DFT results

- GaN(10$\bar{1}$0) surface carrying 12.2 adsorbed chlorine atoms per nm², with no adsorbates beforehand, removal of one surface atom as GaCl3(g), 0.99 nm² cell: HSE06//r2SCAN+rVV10 (remark: not checked against measurements; a rebuilt layer, which a real surface needn't reach; an upper bound) energy of removal at the most favourable site found, using surface ligands where any are needed 0.77 eV
- initially bare rutile TiO2(110), after adsorbing 3.5 HBr per nm², removal of one surface atom as H2O(g), 1.15 nm² cell: HSE06//r2SCAN+rVV10 (remark: not checked against measurements; a rebuilt layer, which a real surface needn't reach; an upper bound; sensitive to the slab's thickness) energy of removal at the most favourable site found, using surface ligands where any are needed 1.14 eV
- amorphous Si2N2O with 1.7 NH2, 3.4 OH and 3.4 NH per nm², after adsorbing 3.4 HF per nm², removal of one surface atom as NH3(g), 1.18 nm² cell: rev-vdW-DF2//r2SCAN+rVV10 (remark: not checked against measurements; a rebuilt layer, which a real surface needn't reach; an upper bound; one patch of a glass that a learned potential made; the starting surface has a lower form) energy of removal at the most favourable site found, using surface ligands where any are needed 0.57 eV
- Br/Rh(111) with 12.1 Br atoms nm⁻² adsorbed on the originally clean surface, removal of one surface atom as RhBr2(g), 0.75 nm² cell: r2SCAN+rVV10 (remark: not checked against measurements; a rebuilt layer, which a real surface needn't reach; an upper bound; r2SCAN+rVV10's magnetism here may be an artefact) energy of removal at the most favourable site found, using surface ligands where any are needed 3.00 eV
- F/Ag(111) with 27.8 F atoms nm⁻² adsorbed on the originally clean surface, removal of one surface atom as Ag(g), 0.86 nm² cell: r2SCAN+rVV10 (remark: not checked against measurements; a rebuilt layer, which a real surface needn't reach; an upper bound) energy of removal at the most favourable site found, using surface ligands where any are needed 3.28 eV
- originally adsorbate-free Si(100) with buckled dimer rows in p(2×2) order, with 5.1 HBr nm⁻² added by adsorption, removal of one surface atom as SiBr2(g), 1.18 nm² cell: rev-vdW-DF2//r2SCAN+rVV10 (remark: not checked against measurements; a rebuilt layer, which a real surface needn't reach; an upper bound) energy of removal at the most favourable site found, using surface ligands where any are needed 1.72 eV
- GaAs(110) surface carrying 3.0 adsorbed bromine atoms per nm², with no adsorbates beforehand, removal of one surface atom as GaBr3(g), 1.35 nm² cell: RPBE//r2SCAN+rVV10 (remark: not checked against measurements; a rebuilt layer, which a real surface needn't reach; an upper bound) energy of removal at the most favourable site found, using surface ligands where any are needed 2.61 eV
- Ge(110)-H surface with 4.4 nm⁻² of additional adsorbed H on top of one H per top Ge atom, removal of one surface atom as GeH4(g), 1.36 nm² cell: HSE06//r2SCAN+rVV10 (remark: not checked against measurements; a rebuilt layer, which a real surface needn't reach; an upper bound) energy of removal at the most favourable site found, using surface ligands where any are needed 0.54 eV
- I/W(110) with 7.1 I atoms nm⁻² adsorbed on the originally clean surface, removal of one surface atom as WI(g), 0.85 nm² cell: RPBE//r2SCAN+rVV10 (remark: not checked against measurements; an upper bound) energy of removal at the most favourable site found, using surface ligands where any are needed 7.72 eV
- reconstructed, initially bare β-Si$_3$N$_4$(0001) surface with 9.3 HF/nm² adsorbed, removal of one surface atom as SiF4(g), 1.50 nm² cell: RPBE//r2SCAN+rVV10 (remark: not checked against measurements; a rebuilt layer, which a real surface needn't reach; an upper bound) energy of removal at the most favourable site found, using surface ligands where any are needed 1.48 eV
- initially clean, unterminated 4H-SiC(11$\bar{2}$0) after adsorbing 22.4 nm⁻² of H, removal of one surface atom as SiH4(g), 1.07 nm² cell: rev-vdW-DF2//r2SCAN+rVV10 (remark: not checked against measurements; a rebuilt layer, which a real surface needn't reach; an upper bound) energy of removal at the most favourable site found, using surface ligands where any are needed 4.04 eV
- rearranged form of hydroxylated tetragonal SrTiO3(001), SrO-ended, with OH that bridge two Sr and lattice OH, after replacing 3.3 OH per nm² by Cl, removal of one surface atom as SrCl2(g), 1.21 nm² cell: r2SCAN+rVV10 (remark: not checked against measurements; an upper bound) energy of removal at the most favourable site found, using surface ligands where any are needed 4.41 eV